monoclinic LiCoF4 [P21/c, no. 14], neutral cobalt vacancy defect (Vac(Co)), 36 atoms/cell | DFT (PBE) (remark: not the ground state) | average outward movement of the atoms coordinating the defect site: 0.241 angstrom | largest host-atom relaxation distance: 0.415 angstrom
tetragonal Li4SrSe2I2 [P4/mmm, no. 123], neutral iodine vacancy defect (Vac(I)) (4-fold site), 36 atoms/cell | DFT (PBEsol) | average outward movement of the atoms coordinating the defect site: -0.048 angstrom | largest host-atom relaxation distance: 0.111 angstrom
orthorhombic Mg6S3SeTe2 [Pmm2, no. 25], neutral magnesium vacancy defect (Vac(Mg)) (site 5 of 6), 24 atoms/cell | DFT (PBEsol) | average outward movement of the atoms coordinating the defect site: -0.014 angstrom | largest host-atom relaxation distance: 0.252 angstrom
trigonal Sr2In2GaPb [P3m1, no. 156], neutral lead vacancy defect (Vac(Pb)), 24 atoms/cell | DFT (PBE) | average outward movement of the atoms coordinating the defect site: -0.655 angstrom | largest host-atom relaxation distance: 0.657 angstrom
monoclinic Ta3V3B4 [P2/m, no. 10], neutral vanadium vacancy defect (Va(V)) (6-fold site), 30 atoms/cell | DFT (r2SCAN) | average outward movement of the atoms coordinating the defect site: 0.079 angstrom | largest host-atom relaxation distance: 0.106 angstrom
monoclinic ordered Ta0.6Nb0.4C [C2/m, no. 12], neutral niobium vacancy defect (Vac(Nb)), 30 atoms/cell | DFT (PBEsol) | average outward movement of the atoms coordinating the defect site: 0.033 angstrom | largest host-atom relaxation distance: 0.099 angstrom
monoclinic TiTaAl2 [C2/m, no. 12], neutral titanium vacancy defect (Vac(Ti)) (next to 8 Al, 2 Ta and 2 Ti), 36 atoms/cell | DFT (r2SCAN) | average outward movement of the atoms coordinating the defect site: -0.015 angstrom | largest host-atom relaxation distance: 0.040 angstrom
monoclinic Zr2SiGeO8 [C2, no. 5], neutral germanium antisite on the zirconium site (Ge(Zr)) (site 2 of 2), 24 atoms/cell | DFT (r2SCAN) | average outward movement of the atoms coordinating the defect site: -0.046 angstrom | largest host-atom relaxation distance: 0.245 angstrom
trigonal ordered Sn0.2Si0.8C [P3m1, no. 156], neutral carbon vacancy defect (Vac(C)) (site 2 of 5), 30 atoms/cell | DFT (PBEsol) | average outward movement of the atoms coordinating the defect site: -0.097 angstrom | largest host-atom relaxation distance: 0.164 angstrom
orthorhombic FeCoB [Fmmm, no. 69], neutral cobalt antisite on the iron site (Co(Fe)), 36 atoms/cell | DFT (PBEsol) | average outward movement of the atoms coordinating the defect site: -0.003 angstrom | largest host-atom relaxation distance: 0.022 angstrom
InAs, neutral arsenic vacancy defect (Vac(As)), 32 atoms/cell | DFT (PBEsol) | average outward movement of the atoms coordinating the defect site: -0.310 angstrom | largest host-atom relaxation distance: 0.310 angstrom
trigonal Mg3MnZn2O6 [P3m1, no. 156], neutral magnesium antisite on the zinc site (Mg(Zn)) (site 2 of 2), 36 atoms/cell | DFT (PBEsol) (remark: not the ground state) | average outward movement of the atoms coordinating the defect site: -0.002 angstrom | largest host-atom relaxation distance: 0.020 angstrom